DFT results

formula, system, theory, remark, "transition level below conduction band (+1/-1, between each charge's most stable site, counting only the hydride at -1) [eV]", "transition level below conduction band (+1/-1, between each charge's most stable site) [eV]"
a-InGaZnO4 (cooled at 3 K/ps) with interstitial H, "sample #8, 168 atoms", r²SCAN, a learned potential made the glass; not checked against measurements; the RPA puts such levels lower in energy, -0.94, -0.91